ScY2N3(11-20) (#164), 6.7-Å-thick slab by HSEsol → calculated lowest direct bandgap 1.996 eV